| Formula | Space group | System | Method | Distance from Na to its nearest atom (in the bulk, charge +1) [Å] | Löwdin charge of Na (in the bulk, charge +1) [e] |
|---|---|---|---|---|---|
| SiC | F-43m, cubic | Na interstitial at the C-core 30° Shockley partial dislocation, Burgers vector 1/6⟨112⟩, line along ⟨110⟩, glide plane (111), core structure: glide set, with its core atoms paired along the line, one defect per 12.3 Å of line | r2SCAN meta-GGA | 1.99 | 0.80 |